Calculations on RhTlCs2Cl6 (space group Fm-3m, cubic) with r2SCAN meta-GGA yield a unit-cell parameter a of 10.70 Å.